First-principles data

MgTiAu4, film with its surfaces parallel to the (010) planes, film thickness ca. 9 Å, Miller indices {001} in the underlying tetragonal lattice, Hg substitution at the outermost Au positions
functional: vdW-DF3-opt2
density of states N(E) averaged over approximately EF ± 0.2 eV: 0.808 states/eV per atom

TiMo3 [Immm], (010) surface, 8.8 Å film
functional: PBEsol
E_surf: 2.9 J m-2

FrKCl2 [R-3m], (11-20) surface plane, film thickness 11.7 Å
functional: PBEsol
E_surf: 0.2 J m-2

Cu3Au2Sn [C2]
functional: LDA
volume: 15 Å3/atom

strontium hydride iodide [P4/nmm], 2D sheet, thickness 1 layer
functional: HISS
theoretical VBM–CBM gap: 5.4 eV

BaZrN2, (100) film, about 10 Å thick, with Ca for the outermost Ba
functional: PBEsol
electron affinity (EA): 1.8 eV

FeIr2Ni8 [C2/m], (110) surface plane, film thickness 3.4 Å
functional: PBEsol
net magnetic moment μ: 0.9 μ_B/atom

BaGa5 [P6/mmm], (10-10) surface, 7.9 Å film
functional: MACE-MPA-0 (machine-learned potential)
E_surf: 0.5 J m-2